{"formula": "gas-phase dissociation AlH3(py) → AlH3 + pyridine", "case": "py: pyridine", "xc": "r2SCAN-D4//ωB97X-D3(BJ)", "remark": "not checked against measurements", "bond dissociation energy at 0 K [eV]": 1.32}
{"formula": "ruthenium in the core of the Σ = 19 (116)[1-10] symmetric tilt CSL boundary in bcc molybdenum", "case": "substitutional solute on the Mo site, 3.27 atoms nm⁻²", "xc": "r2SCAN + Landauer transport", "remark": "this method missed its lab check on pure metals' clean boundaries; may not be converged", "specific resistance added to the clean boundary's [fΩ m²]": -0.083, "specific resistance [fΩ m²]": 0.768, "mean electron reflection probability [%]": 48.8, "Landauer conductance per area [×10¹⁵ S/m²]": 0.6347}
{"formula": "4H-SiC", "case": "pair made of B on the Si site and O at an interstitial site, 4H, charge state 0, S = 1/2, Si(h) site, approx. C1 symmetry", "xc": "hybrid DFT (HSE06)", "net spin on all the B atoms [electrons]": 0.02, "net spin on all the C atoms [electrons]": 0.85, "net spin on all the O atoms [electrons]": 0.07, "net spin on all the Si atoms [electrons]": 0.06}
{"formula": "the gas-phase reaction NiCl2(NCMe) → NiCl2 + MeCN", "case": "NCMe: acetonitrile", "xc": "ωB97M-V//PBE0-D3(BJ)", "remark": "this method missed its lab check", "bond dissociation enthalpy at 298 K [kJ/mol]": 86.2, "Gibbs energy of reaction at 298 K and 1 bar [kJ/mol]": 56, "Gibbs energy of reaction at 500 K and 1 bar [kJ/mol]": 34, "Gibbs energy of reaction at 700 K and 1 bar [kJ/mol]": 12}
{"formula": "bond scission of adsorbed CH2CHC that gives CHCHC* and H* on nickel (111)", "xc": "harmonic transition-state theory on r2SCAN+rVV10//rev-vdW-DF2", "remark": "the same calculation in rev-vdW-DF2 missed its lab check on barriers", "log10 of the forward rate constant in s⁻¹ (200 °C)": 9.9, "log10 of the forward rate constant in s⁻¹ (300 °C)": 10.4, "log10 of the forward rate constant in s⁻¹ (400 °C)": 10.8, "log10 of the backward rate constant in s⁻¹ (300 °C, per site at unit coverages)": 8.5}
{"formula": "zinc-blende InAs", "sg": "F-43m", "case": "interstitial F, charge -1, no free-carrier scattering, 1e20 defects/cm³, 300 K, relaxation-time approximation", "xc": "r2SCAN + T-matrix and Boltzmann transport", "remark": "this method missed its lab check on dopants that give free carriers; the defect's scattering is probably a little low; the host's gap nearly or wholly closes in this functional", "phonon frequency (below which 50% of the heat is carried) [THz]": 0.97, "phonon mean free path (below which 50% of the heat is carried) [nm]": 400}
{"formula": "bare Ru(0001)", "case": "reaction MoCl5 → MoCl4* + Cl*, 1.01 nm² cell, gas at 10 Pa", "xc": "transition-state theory on rev-vdW-DF2//r2SCAN+rVV10", "remark": "this method missed its lab check on sticking probabilities", "Arrhenius activation energy of the reaction from the adsorbed state (250 °C) [eV]": 0.14, "log10 of the rate constant of the reaction from the adsorbed state in s⁻¹ (250 °C)": 11.3, "log10 of the reverse rate constant in s⁻¹ (250 °C)": 4.9, "log10 of the reaction probability per collision (250 °C)": 0.0}
{"formula": "low-density amorphous structure of InGaZnO4 at 5.53 grams per cubic centimetre", "case": "O atom (bonded to 1 In, 2 Ga and 1 Zn; 3.73 Å from the defect) at interstitial H (charge -1; as a hydroxyl; nearest metals Zn at 2.4 Å, Zn at 2.5 Å, Zn at 2.6 Å, In at 3.3 Å and Ga at 3.4 Å)", "xc": "DFT (r2SCAN)", "remark": "such values missed their lab check; a learned potential made the glass; it may ionize in a larger cell; metals trap two of the electrons, and in HSE06 such forms are almost never as stable as charge +1; includes a lasting rearrangement of the glass", "quadrupole coupling C_Q of ¹⁷O [MHz]": 2.67, "field-gradient asymmetry η": 0.46}
{"formula": "the reaction NH2* → NH* + H* on Rh(111) precovered with 6.0 NH per nm²", "case": "1.01 nm² cell", "xc": "rev-vdW-DF2", "N-H distance in the transition state (breaking bond) [Å]": 1.34, "magnitude of the transition state's imaginary frequency (rigid slab) [cm-1]": 1207, "net Bader charge on the adsorbate in the transition state [e]": -0.42, "zero-point correction to the forward barrier [eV]": -0.23}
{"formula": "(OH + H)/Si0.5Ge0.5(100) (Si–OH and Ge–H on each dimer, alternate sides of the row)", "case": "Cl atom (in Cl2HMoO2; bonded to Mo; accepting an H bond from O; one of 2 alike) of reacted MoO2Cl2 (split into Cl2MoO (on Ge and H) and O (on Ge and Si)), coverage 0.82 × 10¹⁴ cm⁻²", "xc": "PBEsol ΔSCF on r2SCAN+rVV10 geometries", "remark": "not checked against measurements; one random arrangement of the alloy; other products may be lower", "core-level Cl 2p3/2 binding-energy shift (relative to Cl bonded to Mo in gaseous MoO2Cl2) [eV]": -3.98}
{"formula": "isolated slab with 4 metal-atom layers built from bulk ferroelectric Pca21 HfO2 in the (111) orientation", "case": "P ∥ c, OH⁻(ads) on the P+ face and H⁺(ads) on the P− face, 1 of each per 45 Å² cell", "xc": "r2SCAN+rVV10", "remark": "not checked against measurements", "spacing between cation layers 1 and 2 (counted from the polarization's positive face) [Å]": 2.949, "spacing between cation layers 2 and 3 (counted from the polarization's positive face) [Å]": 2.937, "spacing between cation layers 3 and 4 (counted from the polarization's positive face) [Å]": 2.925}
{"formula": "InP", "case": "Bi on the In site, charge q = 0, n_def = 1×10²⁰ cm⁻³", "xc": "r2SCAN + T-matrix and Boltzmann transport", "remark": "this method missed its lab check", "mean phonon-defect scattering rate (0.5 THz) [ns⁻¹]": 0.32, "mean phonon-defect scattering rate (1 THz) [ns⁻¹]": 11, "mean phonon-defect scattering rate (1.5 THz) [ns⁻¹]": 160, "mean phonon-defect scattering rate (2 THz) [ns⁻¹]": 55, "mean phonon-defect scattering rate (3 THz) [ns⁻¹]": 28}
{"formula": "a-SiO2 with a surface OH coverage of 4.1 per nm²", "case": "reaction O-H* + HfCp(NMe2)3 → O-Hf(C5H5)(NMe2)2* + HNMe2 (HfCp(NMe2)3 = (cyclopentadienyl)tris(dimethylamido)hafnium) at a full inhibitor layer of trimethoxy(propyl)silane (bound by Si(nPr)(OMe)3 + H* → SiC5H13O2* + CH4O; 2.8 per nm²), less one molecule per cell,, 1.45 nm² supercell, gas pressure 10 Pa", "xc": "transition-state theory on optB88-vdW//r2SCAN+rVV10", "remark": "not checked against measurements; from a constrained structure, not a true saddle; one patch of a glass that a learned potential made; the slab has a lower form; the top may be a constrained point on the way into the layer; with estimated vibrations", "log10 of the net rate per site in s⁻¹, ignoring competing reactions (150 °C)": -5.5, "log10 of the net rate per site in s⁻¹, ignoring competing reactions (250 °C)": -5.4, "log10 of the net rate per site in s⁻¹, ignoring competing reactions (350 °C)": -5.3}
{"formula": "(0001) surface of β-Si3N4 bearing 6.0 NH2 and 6.0 NH per square nanometer", "case": "band of the bend of NH bonded to two Si (the highest in wavenumber of 4 such; one mode per cell) at the reacting site before the step N-HfCl3* + NH3 → N-HfCl2(NH2)* + HCl (earlier: HfCl4 binds at N-H and loses Cl as HCl), cell area 1.5 nm²", "xc": "DFT (PBEsol)", "remark": "not checked against measurements", "infrared intensity (per cell, field normal to the surface) [km/mol]": 6.6}
{"formula": "Σ3 (111)[1-10] symmetric tilt grain boundary of CsCl-structured NiAl with substitutional Si on Ni sites", "case": "segregant areal density 1.76 nm^-2", "xc": "DFT (r2SCAN)", "shortest Si-Ni distance [Å]": 2.20, "shortest Si-Al distance [Å]": 2.53, "Bader charge of the Si solute [e]": -1.32, "expansion normal to the boundary, relative to the clean one [Å]": 0.05}
{"formula": "Rh(CH3C(CH2)CH3)(CO)2 adsorbed on Al/Rh-terminated RhAl(110)", "xc": "RPBE//rev-vdW-DF2", "remark": "the same calculation in rev-vdW-DF2 missed its lab check", "formation energy (against Rh(s), CH4(g), H2O(g) and H2(g)) [eV]": 6.43}
{"formula": "Al(CH3)3* dissociation to Al(CH3)2* and CH3* on Al–Sc-terminated Al3Sc(111) with an adlayer of 16.4 Al atoms nm⁻²", "case": "surface cell area 1.16 nm²", "xc": "optB88-vdW//rev-vdW-DF2", "remark": "the same calculation in rev-vdW-DF2 missed its lab check on clean surfaces' barriers; the surface itself rearranges; only an estimate, as no saddle converged; the top lies below the separated reactants or products", "energy of the transition state relative to the gas-phase reactant [eV]": -1.24, "energy of the transition state less that on the clean surface, both relative to the gas [eV]": -0.38}
{"formula": "gaseous IrH2Cl⁻", "case": "anion of: chlorodihydridoiridium", "xc": "ωB97M-V//ωB97X-D3(BJ)", "ground-state spin multiplicity": 2}
{"formula": "bond scission of adsorbed CH3N(CH3)CHO that gives CH3N(CH3)CO* and H* on copper (111)", "xc": "rev-vdW-DF2", "C-H distance in the transition state (breaking bond) [Å]": 1.57, "magnitude of the transition state's imaginary frequency (rigid slab) [cm-1]": 947, "net Bader charge on the adsorbate in the transition state [e]": -0.29, "zero-point correction to the forward barrier [eV]": -0.20}
{"formula": "the first transition state in the aqueous cleavage of the Si-O bond of Si(OSiH3)(OH)F-OSiH3 (a cluster model of SiO2) by HF with H3O⁺", "case": "3 further explicit waters, etchant at 1 mol/L, its parts already together, associative path; at this point: Si-F forms and H transfer", "xc": "ωB97M-V/SMD//B3LYP-D4", "Si-O Wiberg bond order (bond to the leaving group)": 0.75, "intrinsic atomic orbital charge on the central Si [e]": 1.96, "intrinsic atomic orbital charge on the leaving O [e]": -1.01, "Si-F Wiberg bond order (forming bond)": 0.20}
{"formula": "cation-codoped polar orthorhombic HfO2 containing Lu (6.25% of cation sites) and Ta (6.25% of cation sites)", "case": "zero stress, single Hf28Lu2Ta2O64 SQS cell, homogeneous polarization switching with polar and spacer layers interchanged", "xc": "DFT-LDA", "remark": "the same calculation in r2SCAN+rVV10 missed its lab check; another path to the same state is lower; real films switch at far lower fields", "intrinsic coercive field from the path's steepest slope (forward) [MV/cm]": 20.1, "intrinsic coercive field from the path's steepest slope (backward) [MV/cm]": 19.6}
{"formula": "P4mm BaTiO3(001) ferroelectric capacitor with SrO-terminated SrRuO3(001) top and bottom electrodes in short circuit", "case": "TiO2-terminated film of 17 cation planes under -0.6% biaxial strain, cubic perovskite SrRuO3 electrodes coherently strained to the film, sharp interfaces, monodomain", "xc": "PBEsol on r2SCAN+rVV10 geometries", "remark": "not checked against measurements; sensitive to spin; a band edge may be pinned at the Fermi level", "out-of-plane electric field in the film (negative if it opposes the polarization) [MV/cm]": -2.5}
{"formula": "tetragonal (P42/nmc) ZrO2 with Ti on 18.8% of the cation sites", "case": "stress-free, one quasi-random Zr26Ti6O64 cell", "xc": "DFT-LDA", "remark": "the same calculation in r2SCAN+rVV10 missed its lab check", "mean static permittivity (at fixed strain)": 44.7, "lowest principal static permittivity (at fixed strain)": 21.7, "middle principal static permittivity (at fixed strain)": 50.1, "highest principal static permittivity (at fixed strain)": 62.4}
{"formula": "Hf0.5Zr0.5O2 in the tetragonal P42/nmc phase with 6.25% silicon substitution on the cation sublattice", "case": "Hf15Zr15Si2O64 SQS supercell, one configuration, matched to the polar phase's (001) plane at 0% biaxial strain, own lowest-energy orientation", "xc": "r2SCAN+rVV10", "remark": "the tetragonal cell is distorted, and is tetragonal only on average", "effective coordination number of O": 2.9, "mean bond length of O [Å]": 2.069}
{"formula": "interstitial oxygen near the interface between amorphous HfO2 and the underlying amorphous InGaZn4O7", "case": "3.3 Å into the amorphous InGaZn4O7 from interface 1, bonded to 1 O + 2 Zn at charge 0, bonded to 1 Hf + 3 Zn at charge -2", "xc": "DFT (r2SCAN)", "remark": "one site in one model; a metastable level in HSE06; the glass itself may hold the carrier; includes a wider rearrangement of the stack; the defect moves or rebonds away from this site; its depth differs with its charge; the same calculation in HSE06 missed its lab check", "transition level above valence band of amorphous InGaZn4O7 (0/-1) [eV]": 0.53}
{"formula": "Si–O bond cleavage in the tin silicate cluster model Si(OH)3–OSn(OH)3 by F⁻ in aqueous solution", "case": "3 extra explicit H2O, [etchant] = 1 M, associative pathway", "xc": "ωB97M-V/SMD//B3LYP-D4", "remark": "this method missed its lab check; includes the metal's uptake of water; the metal may hold too few waters; forms with a further bridge, which can be much lower, were left out", "electronic energy of the product complex relative to the separated reactants [kJ/mol]": -127.4}
{"formula": "In-Ga-Zn oxide (amorphous, 4:1:1 metal atomic ratio)", "case": "In atom (bonded to 5 O at 2.06 to 2.19 Å) (the lower in coupling of 2 such), non-defective cell, melt-quench realization 1", "xc": "LAK on r2SCAN geometries", "remark": "such values missed their lab check, which had only other elements; a learned potential made the glass", "quadrupole coupling C_Q of ¹¹⁵In [MHz]": -142}
{"formula": "TiN(001)/m-HfO2(010)/TiN(001) (+7.5 O/nm²)", "case": "added Al atom (bonded to 1 O at 1.85 Å and 5 N at 1.95 to 2.28 Å; in the electrode's outer plane) at Al on N's site (in the electrode's outer plane) in a stack", "xc": "r2SCAN ΔSCF", "remark": "atoms' shifts narrowly missed their lab check; one small model of the interface; includes a wider rearrangement of the stack; atoms move off their sites; the oxide's binding energies are probably too high", "core-level Al 2p binding energy (from the Fermi level, calibrated to one measured line) [eV]": 74.57}
{"formula": "2-ML-thick Ru film grown pseudomorphically on Pt(111)", "xc": "r2SCAN+rVV10", "remark": "the added element's arrangement is assumed", "work function [eV]": 4.74}
{"formula": "SiH2(OH)-SiH3 + HO2⁻ reaction in water (Si–Si bond oxidation, silicon cluster model)", "case": "explicit solvation by 3 extra waters, 1 molar etchant, oxidation in more than one elementary step", "xc": "r2SCAN-D4/SMD//B3LYP-D4", "remark": "this method missed its lab check", "Gibbs energy of the reactant complex relative to the separated reactants (25 °C) [kJ/mol]": -16.2, "Gibbs energy of the first transition state relative to the separated reactants (Si-O forms, 25 °C) [kJ/mol]": 13.8, "Gibbs energy of the intermediate relative to the separated reactants (adduct, 25 °C) [kJ/mol]": -3.7, "Gibbs energy of the second transition state relative to the separated reactants (Si-O forms, Si-Si breaks, O-O breaks and H transfer, 25 °C) [kJ/mol]": -15.6, "Gibbs energy of the product complex relative to the separated reactants (25 °C) [kJ/mol]": -536.2}
{"formula": "monoclinic ZrO2", "sg": "P21/c", "case": "N on O's site next to a vacancy of O, in its lowest form at each charge", "xc": "DD-r2SCAN", "remark": "not checked against measurements", "lowest principal value of the elastic dipole (positive if it expands the crystal) (charge +1, Fermi level at the valence band top) [eV]": -3.0, "middle principal value of the elastic dipole (positive if it expands the crystal) (charge +1, Fermi level at the valence band top) [eV]": 2.6, "highest principal value of the elastic dipole (positive if it expands the crystal) (charge +1, Fermi level at the valence band top) [eV]": 3.2}
{"formula": "silyl-transfer reaction SiH3N(CH3)2 + Si2H6 → CH3N(CH3)SiH2SiH3 + SiH4 in the gas phase", "xc": "ωB97X-D3(BJ)", "reaction entropy at 298 K and 1 bar [J/(mol K)]": -8.1, "zero-point contribution to the reaction enthalpy [kJ/mol]": -2.0}